Gd [#225]
functional: r2SCAN meta-GGA
net magnetization: 0.0 Bohr magnetons per atom
experiment: Gd (hcp, P63/mmc): saturation moment per atom 7.56 μB (0 K)